Computed values

At the r²SCAN level, PtPd$_{2}$Ga (P4/mmm) shows a calculated band gap of 0.0 eV.